Simulation summary

At the r2SCAN meta-GGA level, 6H-SiC(000-1) with an IrSn2 overlayer shows an interface energy E_int of 1.59 J m-2.